Relaxed structures from a DFT study of interstitial O near the interface of amorphous HfO2 on amorphous InGa3Zn2O8

They can include metastable forms and reference structures, such as a clean host or a free molecule. Learned potentials proposed many of the starting structures, and made any amorphous part.

A periodic cell (Ga60Hf80In20O321Zn40, charge -1, net moment 1 μB), relaxed in HSE06:
521
Lattice="11 11 0 -11 11 0 0 0 25.96" pbc="T T T"
Ga 0.916 5.011 0.066
O -4.834 8.399 0.066
Ga 0.857 15.735 0.159
O 0.643 1.402 0.395
Ga 1.788 9.459 0.437
O 0.526 12.272 0.517
Ga -9.24 9.335 0.557
O 4.511 5.771 0.71
O -6.853 10.971 0.684
O 4.576 11.007 0.677
O 4.477 16.707 0.708
O -0.568 6.078 0.8
O -7.618 8.421 0.895
O 3.463 8.524 0.886
Zn -6.256 12.88 0.935
O -0.74 16.782 0.921
O 0.422 19.089 0.869
Zn 4.849 12.913 1.036
In -1.201 2.531 1.137
O 0.071 8.535 1.08
In -1.261 13.38 1.099
O 7.777 9.957 1.223
O -3.339 9.933 1.328
O 1.829 5.587 1.619
O 1.805 16.488 1.625
O -3.855 5.85 1.734
Zn 7.09 7.905 1.707
Zn -3.744 11.849 1.718
Zn 7.364 11.835 1.674
O -3.802 16.79 1.651
Zn -4.036 7.951 1.831
In -1.2 20.79 1.815
O -9.967 10.378 1.939
In -1.354 9.757 1.991
O 1.473 10.422 2.016
Zn -5.312 15.565 2.044
Zn 5.663 15.588 2.042
Ga -6.573 9.759 2.096
Ga 4.585 9.777 2.072
Ga -9.594 12.299 2.138
O -4.818 13.597 2.144
Ga 0.477 6.877 2.216
Ga 1.459 12.289 2.186
O 3.217 13.025 2.215
O -7.856 13.057 2.173
O 6.238 13.691 2.176
Ga 0.488 17.734 2.239
O -2.006 18.754 2.341
O 0.592 3.034 2.426
In 3.487 6.778 2.39
O 0.645 14.029 2.428
In 3.424 17.746 2.415
O -2.185 7.719 2.519
O -1.691 11.832 2.505
O 9.367 11.881 2.474
O -2.092 14.678 2.546
Ga -2.11 16.568 2.514
O -2.06 3.819 2.595
Zn 2.574 3.889 2.655
Ga -2.196 5.705 2.683
Zn 2.623 14.834 2.718
O 5.277 8.051 2.816
O -5.856 8.065 2.877
O -5.267 11.032 2.98
O 5.908 11.097 2.977
O 1.774 7.869 3.065
O 1.693 18.824 3.133
O 4.215 4.918 3.34
O 4.204 15.942 3.38
O -0.414 5.846 3.478
O -7.694 10.161 3.5
O -0.417 16.766 3.535
O 3.618 10.104 3.638
Zn -3.472 13.866 3.61
Zn 7.557 13.934 3.613
Ga -9.525 9.634 3.728
Ga 1.788 9.661 3.701
Zn -6.979 12.028 3.68
Zn 4.173 12.027 3.716
Ga 0.123 4.12 3.873
Ga 0.167 15.056 3.904
O -0.714 20.623 3.964
O -0.929 9.666 4.087
O -9.838 11.748 4.08
O 1.178 11.726 4.124
O -2.82 17.012 4.277
O 1.867 4.338 4.541
O -2.769 6.002 4.479
Ga 6.782 10.645 4.492
Ga -4.316 10.656 4.487
In -0.928 11.776 4.534
In 10.086 11.802 4.489
In -1.981 18.933 4.473
In -2.103 7.993 4.629
O 1.891 15.283 4.599
Ga -5.68 7.856 4.739
Ga 5.419 7.885 4.686
O 7.083 8.876 4.713
O -4.047 8.884 4.762
O 3.49 6.924 4.865
O 3.443 17.917 4.913
O -0.753 2.985 5.033
O 8.054 11.945 4.987
O -3.015 11.954 4.959
O -0.751 13.945 5.047
Ga 3.454 5.071 5.123
O 6.615 14.537 5.139
O -4.408 14.558 5.093
Ga 3.453 16.067 5.176
O -7.334 12.968 5.268
O 3.698 12.967 5.275
O 1.609 9.257 5.53
Ga -3.797 16.186 5.547
Ga -3.838 5.166 5.649
O 1.565 20.285 5.588
O -5.149 6.425 5.74
O 5.902 6.448 5.7
O 5.869 11.242 5.981
O -5.175 11.255 6
In -9.109 12.253 6.01
In 1.913 12.281 6.019
Ga 2.769 8.016 6.136
Zn -5.947 13.903 6.165
Zn 5.058 13.896 6.197
Ga 2.709 19.027 6.159
O -6.486 8.69 6.386
O 4.57 8.685 6.359
O -1.297 18.881 6.436
O -1.298 7.917 6.528
O -0.207 0.327 6.562
Zn 0.009 9.335 6.632
O -0.2 11.331 6.589
Zn -0.04 20.323 6.672
Ga -0.565 3.403 6.799
O 4.062 4.542 6.808
Ga -3.577 12.1 6.773
Ga 7.442 12.109 6.776
Ga -0.564 14.384 6.814
O 4.067 15.526 6.85
Ga -6.289 10.38 7.131
Ga 4.732 10.377 7.103
O 1.04 2.644 7.311
O -0.481 5.144 7.307
O 1.056 13.655 7.325
O -0.477 16.131 7.297
O -3.069 16.178 7.27
O -3.089 5.189 7.354
Zn 5.659 7.235 7.399
Zn -5.372 7.254 7.43
O -8.002 11.009 7.383
O 3.011 10.997 7.373
O -1.918 2.332 7.585
O -4.69 13.327 7.586
O -1.917 13.318 7.594
O 6.311 13.316 7.599
Ga -1.889 17.599 7.614
Ga -1.884 6.598 7.655
O 2.039 7.423 7.707
O 2.017 18.406 7.732
O -2.722 10.763 7.803
O 8.293 10.765 7.804
O -3.629 7.645 8.249
O 7.398 7.64 8.231
Ga -1.104 11.627 8.218
Ga 9.902 11.65 8.193
Zn 0.917 5.895 8.278
Zn 0.911 16.869 8.286
O -5.249 10.381 8.629
O 5.762 10.39 8.612
In -3.319 3.592 8.712
Ga 4.21 4.674 8.743
O 0.399 9.792 8.657
In -3.314 14.601 8.689
O 0.391 20.786 8.658
Ga 7.437 9.409 8.85
Ga 4.204 15.66 8.783
O -6.471 6.648 8.905
O 4.542 6.657 8.877
Ga -3.565 9.411 8.867
Ga -8.825 10.33 8.888
Ga 2.184 10.335 8.89
Zn 1.779 2.655 9.009
Zn 1.761 13.642 9.039
O -7.234 13.885 9.14
O -0.805 6.883 9.237
Zn 5.462 12.53 9.196
Zn -5.533 12.56 9.201
O 3.758 13.869 9.166
O -0.812 17.877 9.215
Ga 2.849 7.39 9.442
O -4.993 15.635 9.545
Ga 2.839 18.38 9.455
O 2.368 5.466 9.591
O -7.566 9.172 9.568
O 3.446 9.178 9.573
O 5.997 15.626 9.59
O 2.358 16.448 9.606
Ga -0.281 8.684 10.01
O -9.06 11.771 9.959
O 1.937 11.767 9.973
O -1.098 11.976 10.049
O 9.906 11.99 10.024
Ga -0.285 19.666 10.003
O -2.058 9.309 10.126
O 8.946 9.309 10.117
O 7.171 13.045 10.108
O -3.821 13.051 10.122
In -4.678 6.639 10.188
In 6.322 6.634 10.175
O -2.132 4.149 10.466
O -4.572 8.838 10.499
O 6.424 8.824 10.472
O -2.136 15.146 10.451
O 1.34 7.833 10.6
Ga -6.144 9.891 10.642
O 1.328 18.808 10.607
Ga -1.447 5.86 10.702
Ga 4.862 9.882 10.658
Ga -1.447 16.848 10.689
O 1.147 3.143 10.758
O -6.19 11.711 10.771
O 4.817 11.7 10.782
O 1.123 14.133 10.786
Ga -2.683 11.938 11.043
Ga 8.317 11.93 11.007
Zn -10.522 11.423 11.121
O -2.86 6.848 11.18
Zn 0.484 11.424 11.16
In -7.709 12.999 11.2
In 3.299 12.989 11.213
O -2.857 17.844 11.164
Ga 1.857 4.811 11.394
Ga 1.837 15.804 11.401
Zn -3.726 14.475 11.594
Zn 7.253 14.468 11.581
O 3.543 4.013 11.696
O -0.016 5.306 11.688
Ga -3.04 8.805 11.688
Ga 7.954 8.797 11.664
O 3.513 15.005 11.719
O -0.029 16.304 11.709
O 0.082 20.582 11.847
O -5.92 6.657 11.858
O 5.093 6.657 11.858
O 0.067 9.586 11.865
In -0.701 3.141 12.031
In -0.693 14.124 12.085
O -3.251 10.679 12.25
O 7.701 10.677 12.191
O -6.498 9.358 12.349
O 4.535 9.362 12.372
Ga 4.745 5.041 12.525
Ga 1.128 8.03 12.488
O -2.619 13.098 12.535
O 8.38 13.089 12.497
Ga 4.723 16.046 12.527
Ga 1.128 19.017 12.492
O -0.007 1.279 12.799
O 2.111 6.306 12.805
O 2.101 17.296 12.827
O -8.183 11.945 12.917
O 2.801 11.918 12.91
O -0.003 12.26 12.851
O -4.746 15.132 12.997
O 6.212 15.095 12.975
Zn 5.708 8.047 13.163
Zn -5.317 8.055 13.156
O 1.274 3.698 13.341
O -0.411 7.383 13.39
O -3.409 8.23 13.37
O 7.611 8.241 13.354
O 1.252 14.676 13.392
O -0.402 18.385 13.416
Zn -0.635 10.398 13.505
Zn 10.386 10.41 13.454
Zn -7.55 10.207 13.597
Zn 3.456 10.203 13.609
O -1.289 4.196 13.802
O -1.298 15.193 13.837
Hf 0.265 5.508 13.867
Hf 0.259 16.498 13.896
O 2.124 8.605 14.029
O 2.102 19.603 14.04
Hf 1.556 1.916 14.099
Hf -3.54 11.796 14.146
Hf 7.43 11.795 14.065
Hf 1.591 12.895 14.141
O 4.307 5.229 14.367
O 4.307 16.242 14.372
Zn -2.092 7.407 14.513
Zn -2.052 18.479 14.518
Hf 3.197 6.921 14.679
O 8.935 10.673 14.714
O -5.235 13.043 14.733
O 5.765 13.003 14.707
Hf 3.175 17.913 14.703
O -2.071 10.654 14.817
O -6.088 7.932 14.934
O 4.953 7.912 14.947
O -10.466 10.805 15.046
Hf 5.732 14.996 15.044
O 0.513 10.724 15.089
Hf -5.249 15.027 15.065
O -4.893 10.616 15.247
O 6.152 10.59 15.241
O 8.481 13.123 15.312
O 1.68 5.686 15.356
O -2.46 13.108 15.41
O 1.672 16.666 15.384
O -7.716 10.576 15.488
O 3.293 10.597 15.504
O -7.977 13.44 15.482
O 3.111 13.458 15.454
O -3.663 5.025 15.559
O -0.912 5.933 15.602
O -3.654 16.042 15.648
O -0.9 16.931 15.642
O 0.387 2.206 15.748
Hf -1.857 4.072 15.8
O 0.506 13.079 15.847
Hf -1.843 15.079 15.845
O -3.062 7.819 16.149
Hf -9.431 9.45 16.134
Hf 9.936 11.847 16.091
Hf -6.432 11.99 16.074
Hf 4.651 11.951 16.108
O -2.984 18.901 16.141
Hf 1.611 9.444 16.165
Hf -1.021 11.804 16.221
Hf -4.842 8.834 16.388
Hf 6.209 8.835 16.385
O 2.774 7.686 16.562
O 2.714 18.686 16.586
O 0.019 8.09 16.695
O 0.004 19.108 16.72
O -5.606 14.965 17.049
O 5.444 14.967 17.034
Hf 1.811 2.982 17.142
O -0.037 4.135 17.06
Hf 0.704 6.192 17.077
Hf 1.914 14.02 17.128
O -0.019 15.059 17.054
Hf 0.682 17.189 17.105
O 5.557 7.139 17.54
O -5.525 7.185 17.536
O 10.073 10.395 17.503
O -0.9 10.326 17.591
O -5.116 12.22 17.576
O 6.025 12.199 17.588
O -2.542 4.326 17.708
Hf -1.865 8.48 17.699
O -1.482 1.89 17.839
Hf -4.137 5.646 17.797
O -3.544 9.669 17.825
O 4.953 9.683 17.816
O 3.589 12.865 17.823
O -2.521 15.175 17.756
Hf -4.107 16.539 17.838
Hf -1.853 19.475 17.763
O 7.49 9.647 17.91
O -6.105 9.694 17.87
O -8.882 10.124 17.855
O 2.118 10.12 17.91
O -7.558 12.86 17.867
O 2.182 4.799 18.005
O -1.408 12.683 18.032
O 2.206 15.851 18.002
Hf 3.801 7.996 18.385
Hf -7.342 8.059 18.433
O 0.998 1.78 18.558
O 1.224 12.921 18.615
O -2.745 6.89 18.71
O -2.73 17.781 18.677
Hf -5.788 13.844 18.808
Hf 5.338 13.833 18.786
Hf -0.944 3.71 18.908
O -0.226 5.801 18.919
O 1.743 7.451 18.877
Hf -0.866 14.496 18.929
O -0.225 16.688 18.916
O 1.64 18.473 18.963
Hf -4.745 10.9 19.102
Hf 6.459 10.936 19.197
Hf 10.085 11.497 19.209
Hf -8.399 11.498 19.312
Hf 2.707 11.557 19.274
O 6.102 15.783 19.407
O -0.807 8.544 19.528
Hf -1.043 11.145 19.484
O -4.871 15.695 19.473
O 3.872 6.372 19.638
O -0.871 19.35 19.556
O 3.84 17.466 19.677
O -4.176 13.102 19.773
O 6.965 13.112 19.799
Hf 1.797 5.597 19.935
O 4.683 11.918 19.928
Hf 1.786 16.591 19.921
O 3.365 9.328 20.012
O -2.931 10.813 20.047
O -6.456 11.941 19.969
O -7.842 9.405 20.073
O -10.269 10.762 20.14
O 8.416 10.802 20.094
O 0.864 10.758 20.189
O 0.726 3.912 20.337
O -2.121 4.607 20.264
Hf 1.188 8.753 20.336
O -2.073 15.401 20.303
O -1.174 2.139 20.448
O 4.23 14.435 20.405
O -6.88 14.462 20.425
O 0.752 14.866 20.369
Hf -1.522 17.404 20.447
Hf -1.517 6.607 20.455
O -1.013 12.915 20.492
Hf 0.927 19.746 20.507
O -5.092 9.685 20.814
O 6.207 9.721 20.869
O -8.712 12.605 21.137
Hf 4.706 5.332 21.224
O 0.485 6.912 21.201
O 2.467 12.537 21.15
Hf -3.502 14.283 21.236
Hf 4.77 16.329 21.171
O -2.964 7.785 21.337
Hf 7.666 14.296 21.279
O 0.407 17.721 21.263
O -2.884 18.634 21.331
Hf 0.668 13.222 21.523
Hf 0.5 2.312 21.576
O -1.191 9.983 21.664
O 2.675 16.564 21.732
O 2.657 5.695 21.761
Hf 8.175 9.591 21.765
Hf -3.272 9.716 21.769
Hf -6.762 8.996 21.879
Hf 4.446 9.084 21.855
O -0.652 20.417 21.931
O -4.321 4.954 21.958
O -5.746 7.181 22.029
O 5.292 7.198 22.006
Hf -6.854 12.996 21.987
Hf 4.3 13.032 21.991
O -4.394 15.92 22.003
O 2.343 8.571 22.084
O 2.231 19.378 22.135
O -1.85 5.814 22.434
O -6.844 10.933 22.524
O 4.405 11 22.508
O -4.841 13.12 22.475
O 6.307 13.206 22.508
O -1.866 16.662 22.546
O -2.333 13.738 22.824
O -2.226 2.886 22.927
O -6.8 14.943 22.874
O 4.313 15.011 22.871
Hf -3.758 6.708 22.952
Hf -3.753 17.672 22.968
O 0.481 3.515 23.137
Hf 1.683 6.961 23.102
O 0.571 14.351 23.14
Hf 1.601 17.679 23.068
O 0.406 0.964 23.26
O 0.399 11.882 23.288
O 7.134 8.736 23.389
O -0.015 8.413 23.485
O -3.969 8.738 23.493
Hf -0.797 10.352 23.511
O 8.744 10.691 23.451
O -2.767 10.995 23.451
Hf -1.255 15.185 23.768
Hf -0.254 21.11 23.751
Hf -1.303 4.505 23.854
O 3.331 12.793 23.948
O -6.839 8.899 24.029
O 4.262 8.997 24.022
O -7.883 12.705 24.031
O 0.364 19.128 23.977
O 0.307 5.899 24.346
O 3.213 6.326 24.306
Hf -3.875 13.112 24.336
Hf 7.197 13.292 24.417
O 3.076 17.266 24.398
O -5.182 5.991 24.477
O 5.816 5.959 24.467
O 0.293 16.703 24.498
Hf -7.156 10.85 24.561
Hf 4.149 10.959 24.561
Hf 1.243 2.256 24.678
O -2.456 6.72 24.712
O 6.264 11.356 24.666
Hf 4.182 4.491 24.752
O -5.075 11.324 24.769
Hf 1.395 12.914 24.777
Hf 4.124 15.403 24.772
O -2.611 17.784 24.779
O -9.183 10.256 24.943
O -2.928 14.888 24.937
O -2.962 4.085 24.969
O 1.431 8.128 24.988
Hf 7.561 9.871 25.073
O -1.596 9.482 25.242
Hf -3.653 9.933 25.184
O 2.196 10.834 25.182
Hf -6.424 7.406 25.324
Hf 4.603 7.483 25.337
Hf -0.707 7.577 25.302
O 2.343 3.89 25.434
O -5.55 14.002 25.376
O 5.477 14.014 25.411
Hf -0.807 18.292 25.376
O -0.307 3.628 25.544
O -0.309 14.377 25.499
O 2.342 14.685 25.513
O -1.346 20.399 25.454
Zn -3.726 16.425 25.742
Zn -3.713 5.625 25.812
O 6.277 8.396 25.928
O -2.843 12.278 25.914
O 8.289 12.502 25.949
